DFT results

ferroelectric NbLiO$_3$ (R3c) by PBEsol -> energy relative to the C2/c phase -42.00 meV per atom